DFT results

Q: What does RPBE on r2SCAN geometries give for vacancy-mediated migration of Na in C1 Mo2 (Pbcn, No. 60) (substituting for Mo, with an Mo vacancy partner, cell setting a < c < b, rich conditions bounded by the elemental phases or by spontaneous vacancy formation, other compounds neglected) (remark: the same calculation in r2SCAN missed its lab check; diffusion in real samples may be far faster)?
A: The activation energy of diffusion with equilibrium vacancies (Mo-rich) is 5.07 eV and the activation energy of diffusion with equilibrium vacancies (C-rich) is 4.79 eV.

Q: What does PBEsol on HSE06 geometries give for a Cr dopant on a Ga site (Cr(Ga)) in zinc-blende GaAs (charge -1, spin 2, about Cs symmetry, nucleus: As with 3 Ga at 2.41 to 2.44 Å and 1 Cr at 2.49 Å, 2.49 Å from the atom with the most spin, mean of 2 alike) (remark: the isotropic part lacks core polarization; in a test radical the isotropic part was over 25% off the all-electron value)?
A: The isotropic ⁷⁵As hyperfine coupling a is -21.9 MHz and the axial ⁷⁵As hyperfine coupling b (A∥ = a + 2b) is -3.74 MHz.

Task: estimate the r2SCAN+rVV10 result for an F atom (bonded to Ta, and to Al of the surface; one of 3 alike) of intact adsorbed TaF5 on bare α-Al2O3(0001) (coverage 0.73 per nm²).
Answer: bond length F-Ta 2.17 Å, bond length F-Al (to the surface) 1.78 Å and height above the adsorbate-free surface's top heavy atom 2.0 Å

Q: What does B3LYP-D4/C-PCM give for the reaction in water in which H₂O₂, acting with HCl, oxidizes the Si–Ge bond of SiH(GeH₃)(OH)-GeH₃ (a molecular model of SiGe) (3 extra explicit H2O, preassociated etchant at 1 mol/L, multistep oxidation) (remark: this method missed its lab check; ωB97M-V's barriers for Ge and SiGe are far above those from measured etch rates)?
A: The Gibbs energy rise at 25 °C (between the two points that set ωB97M-V's barrier) is 77.6 kJ/mol.